Computed values

Within RPBE on r2SCAN geometries, Mg on W's site in amorphous Ru46W28N26 (mean over sites) (remark: not checked against measurements; a learned potential made the glass; only 2 sites gave a value; sites were chosen for an easy hop of the host's atom) is found to have a binding energy with an adjacent tungsten vacancy, positive when binding is favorable of -0.26 eV, a vacancy exchange barrier with a neighboring W vacancy of 0.26 eV and a ΔE_a vs W self-diffusion, vacancy hop (barrier difference − binding) of -0.79 eV.

Y_W substitutional defect in amorphous Ni55W45 (mean value over the sites sampled) was studied in r²SCAN (remark: not checked against measurements; a learned potential made the glass; only 1 site gave a value; sites were chosen for an easy hop of the host's atom), where its binding energy with an adjacent tungsten vacancy, positive when binding is favorable equals 0.98 eV.

Na_W substitutional defect in amorphous WSi2 (mean value over the sites sampled) was studied in RPBE on r2SCAN geometries (remark: not checked against measurements; a learned potential made the glass; some hops don't start from their lowest state; some hops differ from the host atom's; only 1 site gave a value; sites were chosen for an easy hop of the host's atom), where its binding energy with an adjacent tungsten vacancy, positive when binding is favorable equals 0.28 eV and its ΔE_a vs W self-diffusion, vacancy hop (barrier difference − binding) equals -2.23 eV.

Within r²SCAN, Y on W's site in amorphous W50Si20N30 (mean over sites) (remark: not checked against measurements; a learned potential made the glass; the glass settled further at some sites; some hops differ from the host atom's; sites were chosen for an easy hop of the host's atom) is found to have a binding energy with an adjacent tungsten vacancy, positive when binding is favorable of 1.55 eV.